Simulation summary

Formula; Space group; Functional; Remark; Energy of mixing from NiAl3 and NiIn3 in the R-3m structure [meV/atom]
Ni2AlIn5; P2/m; GGA-PBE; doubtful: the cell and its end members may not have kept one structure; 88.61